Compound	Space group	Method	Result
Mn2Pt	Pnma	DFT-r2SCAN	maximum atomic magnetic moment μ_max 3.94 Bohr magnetons; magnetisation μ_0M 0.00 T; unsigned degree of spin polarisation at E_F 0.0 %; energy of the lowest non-ferromagnetic order relative to the ferromagnetic state -208 meV per magnetic atom
RbSrOsO4	P4/nmm	DFT-r2SCAN	maximum atomic magnetic moment μ_max 1.05 Bohr magnetons; magnetisation μ_0M 0.00 T; energy of the lowest non-ferromagnetic order relative to the ferromagnetic state -159.9 meV per magnetic atom